{"formula": "WO₃", "sg": "Pm-3m, cubic", "case": "under biaxial strain of -0.5% in the (001) plane", "xc": "DFT (PBEsol)", "remark": "doubtful", "hole effective mass (harmonic mean over directions) [m_0]": 1.663}
{"formula": "Ga₃Al₂Sb₅", "sg": "R3m, rhombohedral", "case": "at 1.5 GPa", "xc": "DFT (PBE)", "remark": "doubtful: the gap is so narrow that the bands may be inverted", "hole effective mass (harmonic mean over directions) [m_0]": 0.061}
{"formula": "Ga₂AlBN₄", "sg": "Pm, monoclinic", "case": "under biaxial strain of -2% in the (001) plane", "xc": "DFT (PBEsol)", "lattice parameter a [Å]": 4.186, "unit-cell parameter b [Å]": 2.931, "c-axis lattice parameter [Å]": 6.088, "mass density [g/cm^3]": 5.186, "average nearest-neighbor distance [Å]": 1.736, "smallest first-neighbour distance of nitrogen [Å]": 1.570}
{"formula": "CaN2", "sg": "I4/mmm", "xc": "rev-vdW-DF2", "mean atomic volume [Å³/atom]": 12.7}